Computed values

crystal; symmetry; method; average electron effective mass [m_0]
AcCuTeO6; P312; DFT (r2SCAN); 1.50